Computed values

r2SCAN+D4 predicts that a free-standing 2D crystal of Cu2SO4 (dicopper sulfate) in Fddd (1 layer thick) has an effective mass of electrons of 0.89 m_e. r2SCAN+D3(BJ) predicts that a sheet of In3GaSe3S in Cm (2 layers) has an effective mass of electrons of 0.20 m_e. PBEsol predicts that AlInB4N6 in Cm has an effective mass of electrons of 0.52 m_e. PBEsol gives Cd3ZnSe2Te2 in Cmm2 an effective mass of electrons of 0.05 m_e. PBEsol gives Mg3CdZn4O8 in P3m1 an effective mass of electrons of 0.21 m_e. PBEsol predicts that BeAlGaO4 in P21/m has an effective mass of electrons of 0.40 m_e. r²SCAN predicts that a free-standing 2D crystal of 1T-stannic selenide (1 layer thick) has an effective mass of electrons of 0.33 m_e. r²SCAN gives Sc2TaNbN4O2 in Amm2 (remark: doubtful) an effective mass of electrons of 0.47 m_e.